Compound, Case, Functional, Minimum Si-N distance to the leaving ligand in the reactant [angstrom], Longest silicon-nitrogen distance to the departing ligand in the reactant [angstrom], Total Wiberg-Mayer bond index to the leaving ligand, "Relaxed force constant of the cleaved bond, before cleavage [N/m]", Bader charge of the leaving ligand in the reactant [e], ΔE_elec for dissociation into unrelaxed fragments [kJ/mol]
gas-phase reaction SiH3(Me-amd) → SiH3 + Me-amd, "Me-amd: N,N'-dimethylacetamidinato", PBE0-D3(BJ), 1.762, 2.534, 0.90, 346, -0.77, 415
the gas-phase reaction Si(NMe2)3(iPr-amd) → Si(NMe2)3 + iPr-amd, "iPr-amd: N,N'-diisopropylacetamidinato", PBE0-D3(BJ), 1.754, 3.902, 0.79, 350, -0.80, 436